{"compound": "intact Al–O bond near the amorphous Al2O3/amorphous InGaZn4O7 interface", "system": "2.9 Å into the amorphous Al2O3 from interface 1, total charge 0, reaction: Al-O + H2O → Al-OH + H-O", "method": "HSE06 + transition-state theory with a kT/h prefactor", "remark": "one path at one site in one model; the bonds that change differ from those named; more than one step, with one saddle converged; not checked against measurements", "log₁₀ of the forward reaction rate (s⁻¹) including zero-point energy at 125 °C": -2.0, "log₁₀ of the forward reaction rate (s⁻¹) including zero-point energy at 400 °C": 4.3, "log10 of the ZPE-corrected reverse rate constant in s⁻¹ at 125 °C": 2.7, "log10 of the ZPE-corrected reverse rate constant in s⁻¹ at 400 °C": 7.1}
{"compound": "amorphous In-Ga-Zn oxide (In:Ga:Zn = 2:3:1)", "system": "Ga atom (bonded to 4 O at 1.83 to 1.92 Å), defect-free, quenched sample 1", "method": "LAK on r²SCAN geometries", "remark": "such values missed their lab check; a learned potential made the glass", "nuclear quadrupole coupling constant C_Q of ⁷¹Ga [MHz]": -24.1}
{"compound": "the gas-phase dissociation Bi(SH)2⁻ → Bi(SH) + SH⁻", "method": "ωB97M-V//ωB97X-D3(BJ)", "remark": "not checked against measurements", "dissociation energy at 0 K [eV]": 1.75}
{"compound": "zircon-type HfSiO4", "system": "oxygen vacancy defect (Vac_{O}), net spin moment: 0 μB for charge -2, 1 μB for charge -3", "method": "DFT-HSE06", "remark": "the spin is unsure; such values missed their lab check", "E_rel (q = -2, from the q = -3 geometry) [eV]": 0.92, "S (q = -2, from the q = -3 geometry)": 19, "ħω_eff, charge state q = -2, along the -2/-3 configuration coordinate [meV]": 38, "E_rel (q = -3, from the q = -2 geometry) [eV]": 0.84, "S (q = -3, from the q = -2 geometry)": 17, "ħω_eff, charge state q = -3, along the -2/-3 configuration coordinate [meV]": 38}
{"compound": "a-InGaZnO (In:Ga:Zn = 1:3:2)", "system": "In atom (bonded to 5 O; 3.65 Å from the defect) at interstitial H (charge +1; as a hydroxyl; nearest metals Zn at 2.2 Å, Zn at 2.4 Å, Ga at 2.4 Å, Zn at 2.5 Å and Zn at 2.5 Å)", "method": "HSE06 on r²SCAN geometries", "remark": "such values missed their lab check, which had only other elements; a learned potential made the glass", "nuclear quadrupole interaction constant C_Q(¹¹⁵In) [MHz]": -171}
{"compound": "amorphous InGaZnO4", "system": "In atom (bonded to 5 O; 3.20 Å from the defect) at interstitial H (charge -1; as H on metal; nearest metals In at 1.7 Å, Ga at 2.4 Å, In at 2.6 Å, In at 3.1 Å and In at 3.2 Å)", "method": "DFT-r2SCAN", "remark": "such values missed their lab check, which had only other elements; a learned potential made the glass; usually not the lowest form at this charge", "nuclear quadrupole interaction constant C_Q(¹¹⁵In) [MHz]": 168, "quadrupole asymmetry parameter η": 0.84}
{"compound": "hexagonal La2O3", "space_group": "P-3m1", "system": "Al on La's site next to interstitial O, in its lowest form at each charge", "method": "DFT-r2SCAN", "remark": "the pair may not be bound; not checked against measurements", "trap level E_t − E_v (0/-2) [eV]": 1.20, "linear pressure coefficient of ε(0/-2) − E_VBM [meV/GPa]": 22, "pressure coefficient of the (0/-2) transition level relative to the conduction band, as depth below the CBM [meV/GPa]": -20}
{"compound": "the gas-phase reaction InMe2Br → InMeBr + Me", "method": "PBE0-D3(BJ)", "R(In-C_LG) in the reactant, LG = leaving group [Å]": 2.137, "total Mayer-Wiberg bond order to the leaving ligand": 0.86, "relaxed bond force constant k_relaxed for the bond that dissociates [N/m]": 199, "QTAIM charge of the leaving ligand in the reactant [e]": -0.33, "electronic dissociation energy to unrelaxed fragments [kJ/mol]": 297}
{"compound": "Si vacancy near the interface of SiO2 on 4H-SiC(11-20)", "system": "distance to interface 2: 6.8 Å, within 4H-SiC, site coordination: 4 C", "method": "TASK", "remark": "one site in one model; the defect moves or rebonds away from this site; the same calculation in HSE06 missed its lab check", "Hubbard U of the defect level, U_eff, with q = +1 as the middle charge state [eV]": 0.77, "Hubbard U of the defect level, U_eff, with q = 0 as the middle charge state [eV]": -0.90, "Hubbard U of the defect level, U_eff, with q = -1 as the middle charge state [eV]": 1.05}
{"compound": "clean monoclinic HfO2(-111)", "system": "reaction SiMe3(NMe2) → SiMe3* + NMe2* (dissociative adsorption), lateral cell area of 1.31 nm²", "method": "RPBE//r²SCAN+rVV10", "remark": "not checked against measurements", "E_ads of the unreacted molecule (negative = bound) [eV]": 0.31, "E(product) − E(separated reactants) [eV]": 0.54, "E_rxn at the most stable site found (product vs. separated reactants) [eV]": 0.27}
{"compound": "Si-I", "system": "interstitial manganese (Mn_{i}), most favourable atomic arrangement for each defect charge", "method": "DFT-r2SCAN", "elastic dipole P at charge +2, Fermi level at the valence band maximum, with P_ij = P δ_ij (positive for expansion of the host) [eV]": 5.4}
{"compound": "electron-impact dissociative attachment of BBr3 gas forming BBr2 and Br⁻", "method": "CCSD(T)//ωB97X-D3(BJ)", "remark": "not checked against measurements", "thermochemical threshold at 0 K [eV]": 0.93}
{"compound": "rhombohedral AlF3", "system": "tin-for-aluminum substitution (Sn_{Al}), at the chemical-potential limit giving the lowest formation energy, Δμ(Sn) = -1.57 eV, Δμ(Al) = -6.64 eV (elemental references)", "method": "r²SCAN with HSE06 band edges", "remark": "not checked against measurements", "formation energy at the VBM for charge state +1 [eV]": -4.24, "formation energy at the VBM for charge state 0 [eV]": 2.22, "formation energy at the VBM for charge state -1 [eV]": 9.02, "defect formation energy with E_F halfway between the VBM and CBM [eV]": 1.01}
{"compound": "GaN in the flat-layer P6_3/mmc-type hexagonal structure (planarity imposed), with Zn on 4.17% and Si on 4.17% of cation sites", "system": "zero pressure, one Ga44Zn2Si2N48 SQS", "method": "HSE06 on r²SCAN+rVV10 geometries", "remark": "not checked against measurements", "energy above the wurtzite phase [meV per formula unit]": 486.6}
{"compound": "an extra Li atom in amorphous WO3", "system": "Fermi level at mid-gap", "method": "HSE06 on r²SCAN geometries", "remark": "not checked against measurements; a learned potential made the glass", "equilibrium charge state [e]": 1}
{"compound": "silylation channel of the gas-phase Al(CH3)3 + SiH2Cl2 reaction leading to Al(SiHCl2)(CH3)2 + CH4", "method": "transition-state theory with Eckart tunneling on ωB97M-V//ωB97X-D3(BJ)", "remark": "not checked against measurements", "log10(k_∞/k_coll) at 100 °C": -22.8, "log10(k_∞/k_coll) at 200 °C": -19.2, "log10(k_∞/k_coll) at 300 °C": -16.7, "log10(k_∞/k_coll) at 400 °C": -15.0}
{"compound": "NH* → H* + N* on Si-terminated tetragonal MoSi2(112)", "method": "harmonic transition-state theory on r²SCAN+rVV10//rev-vdW-DF2", "remark": "the same calculation in rev-vdW-DF2 missed its lab check on barriers", "log10 of the forward rate coefficient in s⁻¹ at 200 °C": 0.3, "log10 of the forward rate coefficient in s⁻¹ at 300 °C": 2.6, "log10 of the forward rate coefficient in s⁻¹ at 400 °C": 4.2}
{"compound": "gas-phase reaction AlH2(OtBu) → AlH2(OH) + Me2C=CH2", "method": "transition-state theory on CCSD(T)//PBE0-D3(BJ)", "remark": "not checked against measurements", "log10(k∞/s⁻¹) at 200 °C": -14.7, "log10(k∞/s⁻¹) at 300 °C": -9.7, "log10(k∞/s⁻¹) at 400 °C": -6.1}
{"compound": "ligand-exchange reaction Ni(tmeda)Cl2(g) + AlH(CH3)2(g) → NiH(tmeda)Cl(g) + Al(CH3)2Cl(g)", "system": "tmeda: tetramethylethylenediamine", "method": "PW6B95-D3(BJ)//ωB97X-D3(BJ)", "remark": "not checked against measurements; a ground state's spin is unsure", "ΔH_r(T = 298 K) [kJ/mol]": -1.0}
{"compound": "α-Al2O3", "system": "strontium-for-aluminum substitution (Sr_{Al})", "method": "r²SCAN with HSE06 band edges", "remark": "a further charge may be stable; this method missed its lab check", "maximum stable charge state [e]": 0.00, "lowest stable net charge [e]": -1}
{"compound": "NbC", "space_group": "Fm-3m", "system": "migration of the ruthenium interstitial", "method": "DFT-r2SCAN", "remark": "not checked against measurements", "barrier to long-range 3D migration [eV]": 1.10, "highest saddle-point energy along the Ru diffusion path relative to bulk Ru [eV]": 8.73}
{"compound": "OH⁻ attack on a Si(OH)3-SnH3 cluster representing SiGeSn with Si–Sn bond rupture in aqueous medium", "system": "3 additional explicit water molecules, 1 M etchant, associative mechanism", "method": "PBE0-D3(BJ)/SMD//B3LYP-D4", "remark": "this method missed its lab check", "Gibbs free energy barrier at 25 °C (largest rise from the reactants or any preceding minimum) [kJ/mol]": 57.1, "log₁₀(k_TST/s⁻¹) per bond (25 °C, [etchant] = 1 M)": 2.8}
{"compound": "Si dangling bond (Ge, O, Si back bonds) near the interface in HfO2/SiO2/Si0.75Ge0.25(001) strained to match Si", "system": "0.6 Å into the Si0.75Ge0.25 from interface 1, the upper (001) face of Si0.75Ge0.25 against SiO2, total charge 0, reaction: Si-H + NH3 → Si-NH2 + H2", "method": "r²SCAN+rVV10", "remark": "one path at one site in one model; an end point may not be fully relaxed; not checked against measurements", "forward reaction barrier [eV]": 3.66}
{"compound": "7 B atoms per nm² between two hcp Ru(0001) crystals", "system": "layers listed bottom to top, close-packed directions aligned", "method": "DFT-r2SCAN", "remark": "an idealized interface", "⟨q_Bader⟩ of interlayer B [e]": -0.09, "shortest B-Ru contact [Å]": 2.04}